Calculated properties

| formula | symmetry | case | method | remark | result |
|---|---|---|---|---|---|
| Cu6SbTe8V | P-4m2 | - | DFT-PBEsol | - | formation energy from the elements -0.07 eV per atom |
| Pt2S7Se3Sn3 | P3m1 | - | r2SCAN+D3(BJ) | - | electron band mass 0.51 m_0 |
| ZnGeO3 | R-3 | - | evGW@r2SCAN | - | computed minimum direct band gap 4.510 eV |
| Ag2As2BaMgO8 | P-3 | - | MACE-MPA-0 (machine-learned potential) | without LO-TO splitting | maximum zone-center phonon frequency (no LO-TO splitting) 829 1/cm |
| B4Ta3W | P-1 | - | MACE-MPA-0 (machine-learned potential) | - | incompressibility 361 GPa |
| In3Mn2 | P4/m | in the Ti2In3 lattice | MACE-MPA-0 (machine-learned potential) | - | incompressibility 53 GPa |
| Co2GePd2Si | P4mm | - | DFT-PBEsol | - | minimum optical phonon frequency ω_min at the Γ point (imaginary modes negative) -27.45 1/cm |
| CCoScSi | Pmc21 | - | DFT (LDA) | doubtful: it includes the strain energy of another functional's geometry | formation energy from the elements -0.20 eV per atom |
| AgCu2Mn | R-3m | - | DFT-PBEsol | - | magnetization M 0.00 μB per atom |
| Pt4Sc5Zn | P4/mmm | - | DFT (LDA) | - | N(E) within ~0.2 eV of EF 0.638 states/eV per atom |
| InN2SiTi4 | P-6m2 | - | PET-MAD-S 1.6 (machine-learned potential) | without LO-TO splitting | maximum zone-center phonon frequency (no LO-TO splitting) 562 1/cm |
| GeMn3Sn2 | P6/mmm | ferromagnetic order | MGGAC | - | magnetization M 1.54 μB per atom |
| HgMgTe4Zn2 | Amm2 | +2% biaxial strain in (010), no Poisson relaxation | MN12-SX | - | computed minimum direct band gap 1.169 eV |
| As3CsCu2Mg2 | Pmmm | under 1.5 GPa pressure | DFT-PBEsol | - | atomic volume 21.8 Å3/atom |
| Ag2Cs2Se4Zr | C222 | - | SevenNet-0+D3(BJ) (machine-learned potential) | - | minimum optical phonon frequency ω_min at the Γ point (imaginary modes negative) 31.17 1/cm |
| BV2 | I4/mcm | - | OFR2 | - | atomic volume 10.3 Å3/atom |